Relaxed structures from a DFT study of a vacancy of Al at the 180° domain wall on (21-30) in wurtzite AlN

They can include metastable forms and reference structures, such as a clean host or a free molecule. Learned potentials proposed many of the starting structures, and made any amorphous part.

The defect with the wall at one place (Al161N162, charge -3), relaxed in r2SCAN+rVV10:
323
Lattice="14.9181 0 0 0 8.2116 0 -0.0002 2.931 27.5021" pbc="T T T"
N 2.64 0.243 0.374
N 7.613 0.242 0.373
N 12.583 0.243 0.373
Al 4.555 0.256 0.383
Al 9.528 0.255 0.381
Al 14.498 0.257 0.382
N 0.151 1.988 0.713
Al 2.066 1.973 0.719
N 5.127 1.987 0.713
Al 7.041 1.973 0.719
N 10.097 1.988 0.713
Al 12.012 1.974 0.718
N 2.635 5.53 1.393
Al 4.555 5.533 1.407
N 7.608 5.529 1.393
Al 9.528 5.532 1.407
N 12.577 5.53 1.392
Al 14.498 5.534 1.405
N 0.163 7.283 1.707
Al 2.05 7.276 1.704
N 5.138 7.282 1.708
Al 7.025 7.275 1.705
N 10.109 7.283 1.709
Al 11.996 7.276 1.705
N 2.647 2.593 2.384
Al 4.538 2.591 2.387
N 7.621 2.592 2.385
Al 9.512 2.591 2.389
N 12.591 2.594 2.385
Al 14.482 2.593 2.387
N 0.16 4.346 2.719
N 5.136 4.344 2.722
Al 7.027 4.349 2.726
N 10.106 4.345 2.725
Al 2.052 4.35 2.723
Al 11.997 4.351 2.726
N 2.642 7.869 3.393
Al 4.538 7.871 3.411
N 7.616 7.869 3.395
Al 9.513 7.871 3.413
N 12.586 7.87 3.396
Al 14.483 7.873 3.41
N 0.154 1.419 3.732
Al 2.051 1.415 3.746
N 5.13 1.417 3.733
Al 7.027 1.415 3.748
N 10.102 1.418 3.737
Al 11.999 1.417 3.751
N 2.643 4.935 4.406
Al 4.539 4.934 4.425
N 7.617 4.934 4.412
Al 9.513 4.934 4.431
N 12.585 4.936 4.411
Al 14.482 4.938 4.422
N 0.153 6.697 4.744
N 5.13 6.693 4.746
Al 2.052 6.695 4.76
Al 7.029 6.694 4.762
N 10.101 6.695 4.751
Al 12.001 6.697 4.766
N 2.642 2.002 5.422
Al 4.539 2 5.44
N 7.619 2.001 5.426
Al 9.516 2.001 5.446
N 12.585 2.004 5.429
Al 14.484 2.003 5.444
N 0.154 3.763 5.746
Al 2.05 3.761 5.774
N 5.134 3.758 5.755
Al 7.03 3.76 5.78
N 10.101 3.761 5.768
Al 11.998 3.764 5.784
N 2.642 7.281 6.437
N 7.62 7.28 6.441
N 12.585 7.284 6.445
Al 4.539 7.279 6.459
Al 9.519 7.281 6.466
Al 14.486 7.287 6.463
N 0.151 0.833 6.776
Al 2.046 0.829 6.795
N 5.133 0.827 6.772
Al 7.028 0.828 6.795
N 10.105 0.83 6.784
Al 12.005 0.834 6.809
N 2.649 4.346 7.439
Al 4.54 4.346 7.464
N 7.622 4.344 7.454
Al 9.519 4.346 7.483
N 12.58 4.35 7.455
Al 14.481 4.35 7.458
N 0.153 6.101 7.778
Al 2.047 6.098 7.807
N 5.137 6.1 7.785
Al 7.03 6.101 7.809
N 10.102 6.107 7.801
Al 12.002 6.108 7.823
N 2.656 1.417 8.459
Al 4.54 1.413 8.491
N 7.624 1.416 8.468
Al 9.517 1.413 8.504
N 12.593 1.423 8.483
Al 14.492 1.421 8.524
N 0.167 3.184 8.759
Al 2.045 3.172 8.82
N 5.141 3.169 8.786
Al 7.025 3.17 8.831
N 10.102 3.168 8.817
Al 12.002 3.18 8.856
N 2.665 6.679 9.471
Al 4.539 6.69 9.507
N 7.626 6.689 9.483
Al 9.512 6.7 9.525
N 12.59 6.702 9.495
Al 14.486 6.693 9.514
N 0.181 8.413 9.768
Al 2.074 8.426 9.802
N 5.133 8.432 9.782
Al 7.045 8.437 9.811
N 10.089 8.446 9.813
Al 12.021 8.455 9.843
N 2.649 3.782 10.454
Al 4.549 3.782 10.482
N 7.604 3.773 10.482
Al 9.521 3.777 10.519
N 12.561 3.799 10.49
Al 14.508 3.781 10.489
N 0.161 5.522 10.802
Al 2.056 5.499 10.833
N 5.133 5.517 10.817
Al 7.04 5.503 10.835
N 10.075 5.517 10.834
Al 12.005 5.51 10.852
N 2.208 9.015 11.552
Al 5.213 9.047 11.58
N 7.135 9.023 11.574
N 12.086 9.046 11.604
Al 0.278 9.069 11.597
Al 10.195 9.062 11.618
N 14.618 2.514 11.725
N 4.693 2.559 11.842
Al 2.687 2.565 11.923
Al 7.644 2.564 11.948
N 9.572 2.566 11.939
Al 12.811 2.55 11.96
Al 0.248 6.088 12.636
N 2.192 6.111 12.584
Al 5.213 6.121 12.617
N 7.14 6.11 12.598
Al 10.185 6.111 12.633
N 12.079 6.113 12.611
Al 12.718 7.849 12.918
Al 2.747 7.855 12.911
N 4.646 7.873 12.916
Al 7.714 7.853 12.915
N 9.59 7.862 12.925
N 14.596 7.87 12.887
N 2.565 3.161 13.6
Al 5.002 3.167 13.598
N 7.03 3.169 13.606
Al 10.223 3.169 13.595
N 12.094 3.165 13.598
Al 2.719 4.916 13.929
Al 7.671 4.904 13.931
N 9.573 4.915 13.943
Al 12.767 4.911 13.924
N 4.659 4.992 13.957
N 14.551 5.086 13.97
N 2.166 8.421 14.613
Al 5.223 8.44 14.626
N 7.122 8.436 14.616
N 12.083 8.436 14.611
Al 0.248 8.451 14.617
Al 10.208 8.456 14.614
Al 2.71 1.988 14.946
Al 7.671 2.005 14.935
Al 12.764 1.993 14.941
N 4.658 1.947 15.017
N 9.581 1.998 14.953
N 14.544 1.844 15.119
Al 0.256 5.478 15.596
Al 5.225 5.517 15.636
N 7.124 5.514 15.649
Al 10.204 5.509 15.621
N 12.077 5.507 15.642
N 2.17 5.506 15.653
Al 12.725 7.262 15.939
N 14.608 7.237 16.014
Al 2.73 7.263 15.961
N 4.641 7.269 15.995
Al 7.714 7.272 15.96
N 9.604 7.273 15.974
Al 0.255 2.562 16.616
Al 10.2 2.582 16.628
N 2.167 2.576 16.679
Al 5.227 2.571 16.653
N 7.127 2.582 16.667
N 12.075 2.587 16.659
Al 2.741 4.33 16.971
N 4.648 4.335 17.005
Al 7.713 4.34 16.98
N 9.601 4.341 16.996
Al 12.7 4.335 16.959
N 14.589 4.325 17.014
Al 10.219 7.861 17.643
Al 0.259 7.872 17.651
N 2.166 7.862 17.684
Al 5.225 7.862 17.661
N 7.126 7.861 17.674
N 12.109 7.862 17.665
Al 2.743 9.62 18
N 4.647 9.616 18.037
Al 7.721 9.618 17.992
N 9.612 9.615 18.009
Al 12.716 9.625 17.969
N 14.601 9.618 18.068
Al 0.264 4.926 18.663
N 2.166 4.927 18.698
Al 5.231 4.927 18.673
N 7.13 4.931 18.695
Al 10.215 4.928 18.661
N 12.107 4.931 18.689
Al 2.746 6.687 19.009
N 4.648 6.685 19.037
Al 7.724 6.689 19.006
N 9.62 6.688 19.022
Al 12.706 6.69 18.995
N 14.6 6.686 19.041
Al 0.27 10.211 19.705
N 2.171 10.21 19.725
Al 5.237 10.207 19.698
N 7.136 10.208 19.71
Al 10.218 10.207 19.676
N 12.109 10.208 19.702
Al 2.752 3.757 20.028
Al 7.727 3.756 20.023
N 9.622 3.755 20.039
Al 12.704 3.756 20.015
N 4.652 3.756 20.052
N 14.599 3.76 20.057
Al 0.268 7.278 20.705
N 2.168 7.277 20.729
Al 5.239 7.275 20.706
N 7.138 7.277 20.721
Al 10.217 7.276 20.695
N 12.112 7.277 20.717
Al 7.729 9.035 21.042
Al 12.704 9.037 21.035
Al 2.756 9.035 21.05
N 4.655 9.033 21.071
N 9.625 9.035 21.056
N 14.6 9.034 21.08
Al 0.269 4.347 21.724
N 2.168 4.346 21.743
Al 5.242 4.343 21.723
N 7.14 4.344 21.736
Al 10.217 4.342 21.713
N 12.112 4.344 21.733
Al 2.755 6.104 22.062
N 4.654 6.102 22.079
Al 7.73 6.103 22.057
N 9.627 6.103 22.069
Al 12.703 6.104 22.053
N 14.6 6.105 22.081
Al 0.269 9.623 22.749
Al 5.243 9.622 22.745
Al 10.216 9.623 22.735
N 2.17 9.624 22.762
N 7.142 9.623 22.753
N 12.113 9.624 22.75
Al 2.758 3.172 23.076
N 4.655 3.171 23.092
Al 7.732 3.172 23.072
N 9.627 3.172 23.085
Al 12.704 3.172 23.069
N 14.6 3.174 23.094
Al 10.217 6.69 23.748
Al 0.27 6.692 23.756
N 2.169 6.689 23.77
Al 5.244 6.69 23.755
N 7.142 6.688 23.764
N 12.113 6.688 23.762
Al 2.759 8.446 24.095
N 4.656 8.448 24.11
Al 7.732 8.446 24.09
N 9.628 8.448 24.103
Al 12.704 8.447 24.088
N 14.6 8.449 24.113
Al 0.271 3.758 24.778
N 2.163 3.763 24.78
Al 5.244 3.757 24.777
N 7.136 3.762 24.776
Al 10.217 3.757 24.772
N 12.108 3.762 24.775
Al 2.759 5.516 25.116
N 4.65 5.513 25.118
Al 7.732 5.515 25.113
N 9.623 5.514 25.113
Al 12.704 5.516 25.111
N 14.595 5.514 25.119
Al 0.273 9.044 25.8
N 2.16 9.037 25.796
Al 5.247 9.043 25.799
N 7.134 9.036 25.792
Al 10.219 9.043 25.794
N 12.104 9.037 25.791
Al 2.743 10.786 26.096
N 4.664 10.789 26.109
Al 7.716 10.786 26.094
N 9.636 10.79 26.106
Al 12.688 10.786 26.093
N 14.608 10.79 26.109
Al 0.256 6.134 26.784
N 2.172 6.12 26.789
Al 5.231 6.133 26.784
N 7.146 6.119 26.787
Al 10.202 6.133 26.781
N 12.117 6.119 26.786
Al 2.743 7.851 27.121
N 4.658 7.863 27.129
Al 7.717 7.851 27.12
N 9.631 7.864 27.127
Al 12.687 7.852 27.119
N 14.601 7.864 27.128

The defect with the wall at one place (Al161N162, charge -3), relaxed in r2SCAN+rVV10:
323
Lattice="14.9181 0 0 0 8.2116 0 -0.0002 2.931 27.5021" pbc="T T T"
N 2.637 0.243 0.374
N 7.609 0.241 0.374
N 12.58 0.242 0.371
Al 4.552 0.256 0.384
Al 9.524 0.256 0.381
Al 14.495 0.257 0.381
N 0.148 1.988 0.712
Al 2.063 1.973 0.72
N 5.122 1.988 0.716
Al 7.037 1.972 0.721
N 10.093 1.989 0.713
Al 12.008 1.973 0.717
N 2.631 5.529 1.395
Al 4.55 5.533 1.411
N 7.603 5.528 1.395
Al 9.523 5.532 1.408
N 12.573 5.529 1.391
Al 14.494 5.534 1.405
N 0.159 7.283 1.706
Al 2.046 7.275 1.705
N 5.133 7.282 1.711
Al 7.02 7.275 1.707
N 10.104 7.282 1.709
Al 11.991 7.275 1.703
N 2.642 2.593 2.386
Al 4.533 2.591 2.391
N 7.615 2.592 2.388
Al 9.505 2.591 2.389
N 12.586 2.593 2.384
Al 14.478 2.592 2.386
N 0.155 4.346 2.718
Al 2.047 4.35 2.727
N 5.129 4.345 2.727
Al 7.02 4.349 2.73
N 10.099 4.344 2.726
Al 11.991 4.35 2.724
N 2.635 7.869 3.395
Al 4.532 7.871 3.414
N 7.608 7.869 3.398
Al 9.505 7.871 3.413
N 12.579 7.869 3.393
Al 14.477 7.873 3.408
N 0.148 1.418 3.731
N 5.122 1.418 3.739
N 10.094 1.418 3.737
Al 11.992 1.415 3.748
Al 2.046 1.416 3.75
Al 7.019 1.415 3.753
N 2.635 4.934 4.412
Al 4.531 4.933 4.433
N 7.608 4.933 4.418
Al 9.504 4.933 4.432
N 12.577 4.934 4.409
Al 14.475 4.936 4.421
N 0.146 6.695 4.741
N 10.092 6.694 4.749
Al 2.046 6.694 4.762
N 5.121 6.694 4.75
Al 7.019 6.694 4.766
Al 11.992 6.695 4.76
N 2.634 2.002 5.427
Al 4.53 2.002 5.447
N 7.607 2.002 5.433
Al 9.505 2.001 5.447
N 12.577 2.003 5.426
Al 14.477 2.003 5.441
N 0.146 3.763 5.747
Al 2.042 3.762 5.785
N 5.123 3.761 5.767
Al 7.019 3.761 5.79
N 10.091 3.76 5.768
Al 11.989 3.762 5.78
N 2.634 7.282 6.438
N 7.608 7.28 6.444
N 12.576 7.281 6.437
Al 4.529 7.28 6.463
Al 9.505 7.28 6.462
Al 14.476 7.283 6.456
N 0.144 0.828 6.77
Al 2.04 0.829 6.803
N 5.121 0.827 6.782
Al 7.018 0.828 6.806
N 10.094 0.827 6.782
Al 11.993 0.829 6.802
N 2.634 4.347 7.456
Al 4.528 4.346 7.482
N 7.61 4.347 7.468
Al 9.508 4.345 7.487
N 12.571 4.349 7.452
Al 14.473 4.349 7.461
N 0.144 6.104 7.774
Al 2.04 6.106 7.813
N 5.124 6.106 7.794
Al 7.019 6.108 7.819
N 10.091 6.108 7.796
Al 11.989 6.107 7.812
N 2.632 1.413 8.472
Al 4.525 1.416 8.496
N 7.613 1.411 8.479
Al 9.511 1.414 8.499
N 12.577 1.411 8.473
Al 14.481 1.42 8.5
N 0.138 3.183 8.763
Al 2.025 3.17 8.845
N 5.127 3.172 8.805
Al 7.019 3.169 8.845
N 10.097 3.17 8.817
Al 11.999 3.171 8.837
N 2.642 6.7 9.478
Al 4.525 6.691 9.515
N 7.617 6.698 9.492
Al 9.509 6.691 9.52
N 12.577 6.69 9.482
Al 14.474 6.68 9.504
N 0.142 8.418 9.791
N 5.132 8.444 9.82
N 10.102 8.446 9.83
Al 12 8.448 9.86
Al 2.022 8.455 9.859
Al 7.019 8.455 9.864
N 2.64 3.763 10.496
Al 4.505 3.764 10.525
N 7.625 3.753 10.519
Al 9.513 3.757 10.547
N 12.589 3.763 10.501
Al 14.497 3.753 10.541
N 0.143 5.516 10.8
Al 2.05 5.499 10.819
N 5.124 5.509 10.816
Al 7.038 5.501 10.832
N 10.085 5.509 10.824
Al 12.016 5.503 10.838
N 2.624 9.049 11.498
N 12.573 9.036 11.509
Al 4.515 9.076 11.5
N 7.617 9.064 11.512
Al 9.536 9.073 11.525
Al 14.518 9.086 11.512
N 0.175 2.543 11.694
N 5.131 2.573 11.792
N 10.122 2.583 11.847
Al 1.966 2.592 11.928
Al 7 2.583 11.894
Al 12.074 2.574 11.883
Al 0.25 6.09 12.629
N 2.183 6.103 12.574
Al 5.218 6.133 12.611
N 7.138 6.113 12.593
Al 10.202 6.11 12.623
N 12.097 6.092 12.601
Al 2.722 7.836 12.931
Al 7.709 7.838 12.946
N 9.618 7.845 12.942
Al 12.723 7.813 12.947
N 4.658 7.87 12.93
N 14.622 7.854 12.909
N 2.737 3.128 13.513
Al 4.822 3.157 13.576
N 7.09 3.178 13.634
Al 10.201 3.182 13.639
N 12.092 3.177 13.648
Al 2.731 4.917 13.911
Al 7.681 4.899 13.924
N 9.582 4.929 13.94
Al 12.796 4.893 13.921
N 4.657 5.005 13.952
N 14.584 5.064 13.963
N 2.167 8.422 14.616
Al 5.232 8.443 14.618
N 7.127 8.44 14.621
N 12.101 8.441 14.607
Al 0.259 8.453 14.611
Al 10.227 8.458 14.605
Al 2.724 1.978 14.937
Al 7.681 2.01 14.928
Al 12.796 1.999 14.926
N 4.656 1.94 15.025
N 9.588 1.988 14.958
N 14.58 1.858 15.1
Al 0.264 5.479 15.593
N 2.178 5.497 15.638
Al 5.24 5.517 15.627
N 7.137 5.52 15.646
Al 10.219 5.515 15.616
N 12.096 5.511 15.635
Al 12.735 7.263 15.942
N 14.618 7.239 16.01
Al 2.744 7.257 15.957
N 4.651 7.268 15.992
Al 7.728 7.273 15.961
N 9.62 7.277 15.973
Al 0.265 2.565 16.615
Al 5.243 2.573 16.648
Al 10.218 2.579 16.628
N 2.176 2.579 16.663
N 7.139 2.582 16.669
N 12.095 2.583 16.654
Al 2.754 4.331 16.967
N 4.659 4.336 17
Al 7.725 4.34 16.972
N 9.617 4.34 16.989
Al 12.709 4.335 16.956
N 14.599 4.327 17.011
Al 0.269 7.871 17.647
Al 10.229 7.862 17.642
N 2.176 7.861 17.677
Al 5.236 7.864 17.656
N 7.137 7.863 17.674
N 12.119 7.863 17.664
Al 2.754 9.622 17.991
N 4.656 9.618 18.033
Al 7.731 9.62 17.991
N 9.624 9.617 18.009
Al 12.725 9.626 17.97
N 14.612 9.619 18.062
Al 0.272 4.927 18.66
N 2.175 4.928 18.691
Al 5.242 4.928 18.669
N 7.141 4.931 18.691
Al 10.223 4.928 18.657
N 12.115 4.931 18.686
Al 2.755 6.688 19.006
N 4.657 6.686 19.034
Al 7.732 6.689 19.004
N 9.629 6.688 19.021
Al 12.714 6.69 18.994
N 14.608 6.686 19.038
Al 0.278 10.212 19.701
N 2.178 10.21 19.717
Al 5.245 10.208 19.694
N 7.144 10.209 19.709
Al 10.225 10.208 19.677
N 12.117 10.209 19.701
Al 2.76 3.758 20.024
N 4.659 3.757 20.049
Al 7.734 3.757 20.021
N 9.629 3.756 20.037
Al 12.71 3.756 20.014
N 14.606 3.761 20.054
Al 0.274 7.279 20.703
N 2.174 7.277 20.725
Al 5.246 7.276 20.704
N 7.145 7.277 20.72
Al 10.223 7.276 20.694
N 12.118 7.278 20.715
Al 2.762 9.036 21.046
Al 7.735 9.036 21.041
Al 12.71 9.038 21.034
N 4.66 9.034 21.069
N 9.631 9.035 21.056
N 14.606 9.035 21.077
Al 0.274 4.347 21.722
N 2.173 4.346 21.739
Al 5.247 4.344 21.721
N 7.145 4.345 21.734
Al 10.221 4.343 21.712
N 12.117 4.345 21.731
Al 2.76 6.104 22.06
N 4.659 6.103 22.077
Al 7.734 6.103 22.056
N 9.631 6.103 22.068
Al 12.707 6.104 22.052
N 14.604 6.105 22.079
Al 0.273 9.624 22.747
Al 5.246 9.623 22.744
Al 10.219 9.623 22.735
N 12.117 9.624 22.749
N 2.173 9.624 22.758
N 7.145 9.623 22.753
Al 2.761 3.173 23.074
N 4.659 3.172 23.091
Al 7.734 3.172 23.071
N 9.63 3.173 23.084
Al 12.707 3.173 23.068
N 14.604 3.174 23.092
Al 10.219 6.691 23.748
Al 0.272 6.692 23.755
N 2.171 6.689 23.768
Al 5.246 6.691 23.755
N 7.144 6.688 23.764
N 12.115 6.688 23.761
Al 2.761 8.447 24.094
N 4.658 8.448 24.11
Al 7.734 8.446 24.09
N 9.63 8.449 24.103
Al 12.705 8.447 24.087
N 14.602 8.449 24.111
Al 0.272 3.758 24.777
N 2.165 3.763 24.779
Al 5.245 3.757 24.777
N 7.137 3.761 24.775
Al 10.218 3.757 24.772
N 12.109 3.762 24.773
Al 2.76 5.516 25.116
N 4.651 5.514 25.118
Al 7.732 5.515 25.113
N 9.623 5.514 25.113
Al 12.704 5.516 25.111
N 14.595 5.515 25.117
Al 0.273 9.044 25.8
N 2.16 9.036 25.795
Al 5.246 9.043 25.8
N 7.133 9.035 25.793
Al 10.218 9.043 25.795
N 12.104 9.036 25.79
Al 2.743 10.786 26.096
N 4.663 10.79 26.11
Al 7.715 10.785 26.094
N 9.634 10.79 26.106
Al 12.687 10.786 26.091
N 14.607 10.79 26.108
Al 0.255 6.134 26.783
N 2.171 6.119 26.789
Al 5.229 6.133 26.785
N 7.144 6.118 26.788
Al 10.2 6.134 26.781
N 12.115 6.118 26.785
Al 2.742 7.851 27.122
N 4.657 7.864 27.131
Al 7.713 7.851 27.122
N 9.628 7.865 27.128
Al 12.685 7.851 27.118
N 14.599 7.864 27.128

The defect with the wall at one place (Al161N162, charge -3), relaxed in r2SCAN+rVV10:
323
Lattice="14.9181 0 0 0 8.2116 0 -0.0002 2.931 27.5021" pbc="T T T"
N 2.637 0.243 0.374
N 7.609 0.241 0.374
N 12.579 0.242 0.37
Al 4.551 0.256 0.385
Al 9.524 0.256 0.381
Al 14.495 0.257 0.38
N 0.148 1.988 0.712
Al 2.063 1.973 0.72
N 5.122 1.988 0.716
Al 7.037 1.972 0.721
N 10.092 1.989 0.713
Al 12.008 1.973 0.717
N 2.63 5.53 1.394
Al 4.55 5.533 1.411
N 7.602 5.528 1.395
Al 9.522 5.533 1.408
N 12.572 5.529 1.39
Al 14.493 5.534 1.404
N 0.158 7.283 1.706
Al 2.046 7.276 1.705
N 5.132 7.283 1.712
Al 7.019 7.275 1.707
N 10.103 7.283 1.709
Al 11.99 7.275 1.702
N 2.641 2.593 2.386
Al 4.532 2.591 2.391
N 7.613 2.592 2.389
Al 9.504 2.591 2.389
N 12.585 2.593 2.383
Al 14.477 2.592 2.386
N 0.154 4.346 2.717
N 5.128 4.345 2.728
Al 7.019 4.349 2.73
N 10.098 4.345 2.725
Al 2.046 4.351 2.727
Al 11.99 4.35 2.723
N 2.634 7.87 3.395
Al 4.53 7.872 3.415
N 7.606 7.869 3.398
Al 9.503 7.871 3.413
N 12.578 7.87 3.392
Al 14.475 7.873 3.408
N 0.146 1.419 3.731
N 5.121 1.418 3.74
N 10.092 1.418 3.737
Al 11.99 1.415 3.748
Al 2.044 1.416 3.751
Al 7.018 1.415 3.754
N 2.633 4.935 4.411
Al 4.529 4.935 4.433
N 7.605 4.934 4.417
Al 9.501 4.934 4.431
N 12.575 4.935 4.407
Al 14.473 4.937 4.419
N 0.144 6.696 4.74
Al 2.043 6.696 4.763
N 5.119 6.695 4.752
Al 7.017 6.695 4.767
N 10.09 6.694 4.75
Al 11.989 6.696 4.76
N 2.632 2.003 5.427
Al 4.528 2.003 5.449
N 7.605 2.002 5.433
Al 9.502 2.001 5.447
N 12.575 2.003 5.425
Al 14.475 2.004 5.44
N 0.143 3.763 5.743
Al 2.04 3.763 5.783
N 5.12 3.762 5.767
Al 7.016 3.762 5.79
N 10.088 3.76 5.766
Al 11.986 3.762 5.777
N 2.631 7.284 6.438
N 7.604 7.282 6.446
N 12.573 7.282 6.436
Al 4.526 7.282 6.465
Al 9.502 7.281 6.463
Al 14.473 7.285 6.455
N 0.141 0.83 6.771
Al 2.037 0.831 6.804
N 5.118 0.829 6.785
Al 7.014 0.83 6.808
N 10.09 0.828 6.783
Al 11.991 0.83 6.801
N 12.567 4.349 7.446
N 2.632 4.349 7.453
Al 4.524 4.347 7.48
N 7.606 4.347 7.466
Al 9.503 4.345 7.484
Al 14.468 4.351 7.454
N 0.14 6.103 7.771
Al 2.037 6.107 7.815
N 5.122 6.106 7.795
Al 7.017 6.107 7.823
N 10.086 6.106 7.797
Al 11.985 6.106 7.812
N 2.628 1.419 8.473
Al 4.523 1.418 8.503
N 7.609 1.415 8.482
Al 9.509 1.414 8.503
N 12.573 1.414 8.473
Al 14.479 1.421 8.503
N 0.135 3.188 8.758
Al 2.022 3.178 8.844
N 5.123 3.177 8.806
Al 7.015 3.175 8.847
N 10.093 3.174 8.815
Al 11.995 3.176 8.833
N 2.634 6.699 9.478
Al 4.523 6.694 9.51
N 7.609 6.692 9.497
Al 9.508 6.691 9.517
N 12.566 6.685 9.48
Al 14.469 6.683 9.494
N 0.134 8.419 9.791
N 5.125 8.447 9.825
N 10.094 8.449 9.834
Al 11.998 8.446 9.852
Al 2.02 8.458 9.853
Al 7.018 8.454 9.859
Al 9.514 3.75 10.544
N 2.63 3.773 10.497
Al 4.5 3.759 10.524
N 7.619 3.76 10.52
N 12.582 3.766 10.494
Al 14.494 3.751 10.53
N 0.15 5.526 10.813
N 5.126 5.518 10.844
N 10.096 5.512 10.849
Al 2.03 5.513 10.853
Al 7.012 5.511 10.872
Al 11.998 5.508 10.872
N 2.634 9.038 11.514
N 7.627 9.048 11.533
N 12.585 9.019 11.525
Al 4.499 9.053 11.535
Al 14.494 9.067 11.541
Al 9.518 9.051 11.558
N 0.161 2.532 11.678
N 5.121 2.566 11.787
N 10.12 2.575 11.844
Al 1.955 2.601 11.918
Al 6.993 2.587 11.885
Al 12.08 2.578 11.871
N 2.628 6.133 12.5
N 7.603 6.123 12.523
Al 9.519 6.121 12.542
N 12.579 6.096 12.516
Al 14.529 6.125 12.539
Al 4.533 6.151 12.535
N 0.149 7.876 12.844
Al 2.041 7.862 12.846
Al 12.031 7.824 12.868
N 5.125 7.883 12.856
Al 7.033 7.856 12.862
N 10.094 7.853 12.866
N 2.717 3.126 13.508
Al 4.833 3.166 13.572
N 7.068 3.168 13.631
Al 10.214 3.186 13.631
N 12.103 3.167 13.643
Al 2.661 4.898 13.932
Al 12.845 4.848 13.958
Al 7.65 4.877 13.951
N 9.584 4.902 13.963
N 4.673 4.993 13.963
N 14.67 5.038 13.962
N 2.187 8.425 14.633
N 7.144 8.443 14.645
N 12.107 8.444 14.64
Al 0.246 8.456 14.65
Al 10.208 8.465 14.643
Al 5.218 8.451 14.654
Al 2.727 1.974 14.931
Al 7.687 2.003 14.921
Al 12.796 1.983 14.925
N 4.651 1.947 15.023
N 9.589 1.993 14.954
N 14.579 1.866 15.101
Al 0.283 5.484 15.599
Al 5.239 5.516 15.62
Al 10.235 5.509 15.6
N 12.115 5.503 15.626
N 2.185 5.504 15.655
N 7.132 5.521 15.652
Al 12.741 7.259 15.936
N 14.618 7.236 16.014
Al 2.754 7.261 15.955
N 4.652 7.265 15.998
Al 7.733 7.269 15.956
N 9.622 7.265 15.974
Al 0.27 2.568 16.616
Al 5.247 2.577 16.647
Al 10.221 2.582 16.627
N 2.179 2.581 16.662
N 7.144 2.583 16.665
N 12.098 2.583 16.654
Al 2.762 4.33 16.974
N 4.664 4.337 17.003
Al 7.731 4.34 16.974
N 9.625 4.344 16.988
Al 12.716 4.331 16.962
N 14.605 4.329 17.013
Al 10.233 7.858 17.645
Al 0.274 7.87 17.654
N 2.18 7.86 17.679
Al 5.243 7.862 17.661
N 7.143 7.86 17.675
N 12.123 7.857 17.663
Al 2.758 9.622 17.989
N 4.661 9.618 18.031
Al 7.734 9.619 17.988
N 9.628 9.614 18.006
Al 12.727 9.622 17.968
N 14.615 9.618 18.061
Al 0.277 4.926 18.663
N 2.179 4.928 18.695
Al 5.247 4.927 18.67
N 7.146 4.93 18.692
Al 10.227 4.927 18.657
N 12.119 4.93 18.686
Al 2.76 6.688 19.007
N 4.661 6.685 19.036
Al 7.737 6.688 19.005
N 9.633 6.687 19.023
Al 12.718 6.688 18.996
N 14.611 6.685 19.04
Al 0.281 10.21 19.701
N 2.181 10.21 19.716
Al 5.249 10.207 19.694
N 7.148 10.207 19.708
Al 10.228 10.206 19.675
N 12.12 10.206 19.7
Al 2.764 3.757 20.026
N 4.663 3.756 20.05
Al 7.737 3.755 20.021
N 9.633 3.754 20.037
Al 12.713 3.754 20.014
N 14.609 3.759 20.055
Al 0.277 7.278 20.705
N 2.177 7.277 20.726
Al 5.249 7.275 20.706
N 7.148 7.276 20.721
Al 10.226 7.275 20.695
N 12.121 7.276 20.716
Al 2.765 9.035 21.046
Al 7.738 9.035 21.041
Al 12.713 9.036 21.034
N 4.663 9.033 21.069
N 9.634 9.034 21.055
N 14.609 9.034 21.077
Al 0.277 4.346 21.723
N 2.176 4.345 21.74
Al 5.25 4.343 21.722
N 7.148 4.343 21.734
Al 10.224 4.342 21.712
N 12.119 4.343 21.73
Al 2.763 6.103 22.061
N 4.661 6.102 22.078
Al 7.737 6.102 22.057
N 9.634 6.102 22.069
Al 12.71 6.103 22.053
N 14.606 6.104 22.079
Al 0.275 9.623 22.747
Al 5.248 9.622 22.744
Al 10.221 9.622 22.734
N 12.119 9.623 22.749
N 2.175 9.624 22.758
N 7.147 9.623 22.752
Al 2.763 3.172 23.075
N 4.661 3.172 23.092
Al 7.736 3.171 23.072
N 9.632 3.172 23.084
Al 12.709 3.172 23.068
N 14.605 3.173 23.093
Al 10.22 6.69 23.749
Al 0.274 6.692 23.756
N 2.173 6.689 23.768
Al 5.247 6.69 23.756
N 7.145 6.687 23.764
N 12.117 6.688 23.761
Al 2.762 8.446 24.094
N 4.659 8.448 24.11
Al 7.735 8.446 24.09
N 9.631 8.448 24.103
Al 12.707 8.446 24.087
N 14.603 8.449 24.111
Al 0.273 3.758 24.777
N 2.166 3.762 24.779
Al 5.246 3.757 24.778
N 7.138 3.761 24.776
Al 10.219 3.756 24.772
N 12.11 3.761 24.773
Al 2.761 5.515 25.117
N 4.652 5.514 25.119
Al 7.733 5.515 25.114
N 9.623 5.514 25.113
Al 12.705 5.515 25.111
N 14.596 5.514 25.117
Al 0.273 9.043 25.799
N 2.161 9.036 25.795
Al 5.247 9.043 25.8
N 7.134 9.035 25.792
Al 10.218 9.043 25.795
N 12.104 9.036 25.789
Al 2.743 10.786 26.096
N 4.664 10.789 26.111
Al 7.715 10.785 26.095
N 9.635 10.79 26.106
Al 12.687 10.785 26.091
N 14.607 10.79 26.108
Al 0.256 6.134 26.784
N 2.171 6.119 26.789
Al 5.229 6.133 26.786
N 7.144 6.117 26.789
Al 10.2 6.134 26.781
N 12.114 6.118 26.785
Al 2.742 7.851 27.122
N 4.657 7.864 27.131
Al 7.713 7.85 27.121
N 9.627 7.865 27.127
Al 12.685 7.851 27.117
N 14.599 7.864 27.127
